Calculated properties

When W (Im-3m) is measured, the bulk modulus is 323.2 GPa (298 K, isothermal). DFT-PBE gives W (Im-3m) an incompressibility of 305 GPa. PET-OMat-S (machine-learned potential) gives Li1 Sc1 Te2 (R-3m, no. 166) (remark: without LO-TO splitting) a highest Γ-point phonon frequency of 258 1/cm. DFT-PBE predicts that Hf1 Si4 Ta1 Ti2 (Pmmm, no. 47) (at 16 gigapascals) has a V/N of 14 Å3/atom. DFT (LDA) predicts that a sheet of YCI (+1.2% biaxial strain in its plane) has an E_vac − EF of 4.7 eV. PW91 predicts that Ag1 Mg1 Zn2 (Fm-3m, no. 225) (at 8 gigapascals) has an electronic DOS in a window of about ±0.2 eV centered on the Fermi energy of 0.216 states/eV per atom and an average electron speed at the Fermi level of 12.92 10⁵ m/s. DFT-PBEsol gives Eu1 Nb2 O6 (P4/mmm, no. 123) (uniaxial strain ∥ [001]: +1%) a largest single-site spin moment (m_max) of 6.418 μB, a strain energy per atom of 1.304 meV atom⁻¹ and an applied uniaxial stress (σ > 0 for tension) of 3.251 GPa. Experiment gives CdTe (F-43m) a band gap of 1.45 eV (298 K). HSE06@PBE gives zinc-blende CdTe (F-43m, no. 216) a theoretical minimum direct energy gap of 1.418 eV. DFT-PBE gives Cd1 Mn2 O4 (Fddd, no. 70) a net magnetic moment μ of 0.0 μB per atom.